DFT results

## SrSiO3 [P-1], Na substituting for Sr (site 3 of 3), 1 in 6
SevenNet-l3i5 (machine-learned potential) results
substitution energy: 4.37 eV

## Si3CGe2 [P3m1], As substituting for Ge (site 1 of 2), 1 in 8
r2SCAN results
substitution energy: -0.15 eV

## Bi2Te3-type In2Te3, substitutional Ge impurity at the In site (Ge_In), 1 in 14
r2SCAN+D3(BJ) results
substitution energy: 0.80 eV

## Sn2SSe2Te [C2/m], substitutional Sb impurity at the Te site (Sb_Te), 1 in 4
PBEsol results
substitution energy: 0.87 eV

## La6GeSe5 [C2/m], substitutional S impurity at the Se site (S_Se) (site 3 of 3), 1 in 15
HSE06 results
substitution energy: -0.18 eV

## Co2FeSi [Fm-3m], substitutional Al impurity at the Co site (Al_Co), 1 in 16
r2SCAN results
substitution energy: 1.83 eV

## SrTiP2O8 [C2/c], substitutional Ge impurity at the P site (Ge_P), 1 in 8
r2SCAN+D3(BJ)-ATM results
remark: doubtful: it includes the strain energy of another functional's geometry
substitution energy: 5.38 eV

## In2Al3P5 [I-4m2], S substituting for P (next to 4 In), 1 in 25
LDA results
remark: doubtful: it includes the strain energy of another functional's geometry
substitution energy: 0.04 eV

## Mo2Ga2C [P63/mmc], substitutional Fe impurity at the Mo site (Fe_Mo), 1 in 16
MACE-MPA-0 (machine-learned potential) results
substitution energy: 0.59 eV

## Ca3NiGa3 [P-1], substitutional Fe impurity at the Ni site (Fe_Ni), 1 in 4
PET-OMat-S (machine-learned potential) results
substitution energy: 1.12 eV

## delta′-NbN [P63/mmc], W substituting for Nb, 1 in 18
r2SCAN+rVV10 results
substitution energy: 2.16 eV

## CuAlTe2 [I-42d], Mn substituting for Cu, 1 in 8
r2SCAN results
substitution energy: 0.69 eV